Calculated properties

formula & space group & method & remark & B$_{0}$ [GPa] \\
\hline
monoclinic SrCaO$_{4}$ & C2/m & SevenNet-0+D3(BJ) (machine-learned potential) & - & 83 \\
rhombohedral In$_{5}$Ga$_{2}$PSb$_{6}$ & R3m & SevenNet-l3i5+D3(BJ) (machine-learned potential) & - & 39 \\
triclinic CsVSSe$_{2}$ & P$\bar{1}$ & DFT-PBEsol & - & 18 \\
tetragonal Mn$_{2}$NiAl$_{3}$ & P4/mmm & DFT-PBEsol & - & 150 \\
orthorhombic CrNi$_{3}$Mo$_{4}$B$_{4}$ & Aem2 & PET-OMat-S (machine-learned potential) & - & 257 \\
cubic Mn$_{8}$V$_{3}$FeAl$_{4}$ & Pm$\bar{3}$m & PET-OMat-S (machine-learned potential) & - & 144 \\
triclinic Bi$_{3}$Sb$_{3}$Se$_{4}$S$_{2}$Te$_{3}$ & P1 & PET-OMat-S+D3(BJ) (machine-learned potential) & - & 34 \\
Zr4MnRh3 & P4/mmm & MACE-MPA-0 (machine-learned potential) & - & 139 \\
Ge11C & C2 & DFT-PBEsol & - & 64 \\
NbAlC & P4/nmm & PET-OMAD-S (machine-learned potential) & doubtful: the cell is unstable against strain in DFT & 155 \\
Mn3ReAl2 & Amm2 & MACE-MPA-0 (machine-learned potential) & - & 170 \\
hexagonal Sc$_{3}$Pt$_{2}$Sn$_{3}$ & P$\bar{6}$2m & PET-OMat-S (machine-learned potential) & - & 89 \\
orthorhombic Cd$_{2}$Sn$_{2}$As$_{3}$P & Fmm2 & SevenNet-0 (machine-learned potential) & - & 47 \\
triclinic TaNbP$_{4}$ & P1 & DFT-PBEsol & - & 171 \\
orthorhombic Ti$_{2}$NbCo$_{3}$ & Imma & DFT-PBEsol & - & 207 \\
Ir2CoNi & I4/mmm & MACE-MPA-0 (machine-learned potential) & - & 298 \\